DFT results

crystal & case & functional & remark & hydrogen binding energy with respect to interstitial H 6.9 Å into amorphous InGaZn$_{4}$O$_{7}$ (positive = bound), Fermi level at the valence-band maximum of amorphous InGaZn$_{4}$O$_{7}$ [eV] & binding energy (positive if bound) relative to interstitial H 6.9 Å into the amorphous InGaZn$_{4}$O$_{7}$, Fermi level at mid-gap of amorphous InGaZn$_{4}$O$_{7}$ [eV] & H dissociation energy to interstitial H 6.9 Å into a-InGaZn$_{4}$O$_{7}$, E$_{F}$ at the CBM of a-InGaZn$_{4}$O$_{7}$ [eV] \\
\hline
Ge substituting for Zn, with H added, near the a-Al$_{2}$O$_{3}$/a-InGaZn$_{4}$O$_{7}$ interface & within non-crystalline InGaZn$_{4}$O$_{7}$, 2.3 Å from interface no. 1 & r2SCAN & one site in one model; its depth differs with its charge; not checked against measurements & -1.18 & -1.18 & -1.18 \\